Computed values

Compound	Space group	System	Theory	Result
Cu9Hg2Ge	P4/mmm	-	WC	mean atomic volume 13.1 Å3/atom
TaTiNb₄Ge₄	P4/m, tetragonal	+2.25% biaxial strain in the (110) plane	DFT-LDA	DOS near EF (about ±0.2 eV) 0.572 states/eV per atom